Simulation summary

We ran vdW-DF-cx on RbNaMg<sub>2</sub>F<sub>6</sub> in #123 (remark: doubtful: it includes the strain energy of another functional's geometry) and found that its ΔE<sub>mix</sub> vs. Pm-3m RbMgF<sub>3</sub> and Pm-3m NaMgF<sub>3</sub> is 5.685 meV/atom.